DFT results

We ran B3LYP-D4/C-PCM on the transition state in the aqueous oxidation of the Ge-H bond of GeH2(SiH3)-H (a cluster model of SiGe) by ClO⁻ (3 further explicit waters, etchant at 1 mol/L, one-step oxidation; at this point: Ge-O forms, H-O forms, Ge-H breaks and O-Cl breaks) and found that its r(Ge–H_leaving) is 1.658 angstrom, its absolute value of the imaginary frequency is 628 cm⁻¹, its d(Ge–O) of the forming bond is 2.921 angstrom and its bond angle between the attacking and departing groups is 6 deg.
When the transition state of the gas-phase oxidative addition MoCp2 + GeH4 → MoH(GeH3)Cp2 (along the triplet reaction path) is calculated with ωB97X-D3(BJ), the bond-breaking Ge···H distance is 1.67 angstrom, the Mayer bond order for the Ge-H bond being cleaved is 0.56, the bond-forming Mo···Ge distance is 2.82 angstrom, the forming-bond Mo-Ge Mayer BO is 0.45, the bond-forming Mo···H distance is 1.93 angstrom and the forming-bond Mo-H Mayer BO is 0.37.